DFT results

Formula	Symmetry	Functional	Result
Au2AgBa2	C2/m, No. 12	DFT-r2SCAN	real part of the dielectric function at 633 nm -5.2; ε2 at 633 nm 12
GaAu4Cu2	I4/mmm, No. 139	DFT-r2SCAN	average volume per atom 16.5 Å^3/atom
BiTlLi4O6	C2, No. 5	DFT-HSE06	calculated direct band gap 2.96 eV; calculated band-gap energy (incl. SOC) 2.78 eV; calculated smallest same-k valence-to-conduction gap with SOC 2.96 eV
Bi2ZnPdO6	R3	r2SCAN shifted to the HSE06 gap	refractive index n (λ → ∞) 2.76; clamped-ion dielectric permittivity ε(∞) 7.63; real part of the complex refractive index at 589 nm 3.15; optical birefringence (λ → ∞) 0.091; birefringence (λ = 589 nm) 0.204; direct absorption onset at α = 1 μm⁻¹ 1.97 eV
ZnAuCu2Sc4	R-3m, No. 166	DFT-r2SCAN	(ρλ)_max (worst transport axis) 12.1 ×10⁻¹⁶ Ω m²
Ni2CoB	Cmcm, No. 63	DFT-r2SCAN	bulk elastic modulus 233 GPa
Ga2Pd4Mg3	P-3m1, No. 164	DFT-r2SCAN	imaginary part of the dielectric constant due to interband transitions at 3 eV 7.7; imaginary part of the dielectric constant due to interband transitions at 5 eV 6.3
Ga6Ag2Ba	Immm, No. 71	DFT-r2SCAN	average Bader volume per Ba atom 27.1 Å^3; average Bader volume per Ag atom 20.4 Å^3; average Bader volume per Ga atom 20.9 Å^3
Ru5Ti3P4	Pm, No. 6	DFT-r2SCAN	Ti-3d N(EF) per eV per Ti atom 0.96; Ru-4d N(EF) per eV per Ru atom 0.50; P-3p N(EF) per eV per P atom 0.11
C10H7Br3N2O	P-1	r2SCAN+rVV10	electron effective mass at 11° from [111] 2.3 m₀; electron effective mass at 5° from [01−1] 9.1 m₀; effective mass of electrons at an angle of 26° to the crystallographic a axis 21 m₀
Pd4Rh2La2B	P4/mmm, No. 123	DFT-r2SCAN	density of electronic states at εF 0.19 per eV per atom
AlAg3Y	P2_1/m, No. 11	DFT-r2SCAN	Y-4d N(EF) per eV per Y atom 0.79; Ag-4d N(EF) per eV per Ag atom 0.049; Al-3p N(EF) per eV per Al atom 0.44
ZrAgNaSe3	P2_1/m, No. 11	DFT-r2SCAN	average volume per atom 23.8 Å^3/atom
PaNBr	R-3m, No. 166	r2SCAN+rVV10	B/G ratio 1.92; compressional wave velocity 3.20 km s⁻¹; shear-wave speed cs 1.77 km s⁻¹; Debye sound velocity vD 1.97 km s⁻¹; Debye temperature TD 210 K; minimum lattice contribution to the thermal conductivity 0.48 W/mK
ScCeK2Te4	P2/m, No. 10	DFT-HSE06	calculated VBM–CBM gap 1.82 eV
Sn2Y6TeSe3	C2/m, No. 12	r2SCAN+rVV10	average imaginary part of the interband relative permittivity (800–2500 nm) 11
Rb3TmY2O6	C2/m	DFT-r2SCAN	average Bader volume per Rb atom 22.7 Å^3; average Bader volume per Tm atom 12.7 Å^3; average Bader volume per Y atom 12.8 Å^3; average Bader volume per O atom 15.9 Å^3
Ag3BaSb2	P-3m1, No. 164	r2SCAN+rVV10	mean net atomic charge of Ba from Bader analysis 1.25 e; mean net atomic charge of Ag from Bader analysis -0.04 e; mean net atomic charge of Sb from Bader analysis -0.56 e
RhPt2Al4	R-3m	DFT-r2SCAN	imaginary part of the dielectric constant due to interband transitions at 0.5 eV 11; imaginary part of the dielectric constant due to interband transitions at 0.75 eV 19; imaginary part of the dielectric constant due to interband transitions at 1 eV 29; imaginary part of the dielectric constant due to interband transitions at 1.25 eV 23; imaginary part of the dielectric constant due to interband transitions at 1.5 eV 20; imaginary part of the dielectric constant due to interband transitions at 2 eV 24
IrGaYO6	P-31c, No. 163	DFT-HSE06	calculated VBM–CBM gap 1.72 eV
Pd8SnTe2	C2/m	DFT-r2SCAN	bare plasma frequency ωpl 3.67 eV; RMS Fermi velocity 4.98 ×10⁵ m/s; resistivity–mean free path product (ρλ) 19.8 ×10⁻¹⁶ Ω m²; lowest plasma frequency ωp 2.88 eV; maximum Drude plasma frequency 4.36 eV; ρ0λ along the best axis 14.8 ×10⁻¹⁶ Ω m²
Gd2Cu2O2TeSe	P4mm	DFT-r2SCAN	magnitude of the Gd spin magnetic moment with spin-orbit coupling 6.82 μB
Ga4Pt2Sr3	C2/m, No. 12	DFT-r2SCAN	elastic stiffness C46 -7.0 GPa
Al6Zn3Ca2	P-62m, No. 189	DFT-r2SCAN	average Bader volume per Ca atom 14.6 Å^3; average Bader volume per Zn atom 28.3 Å^3; average Bader volume per Al atom 17.0 Å^3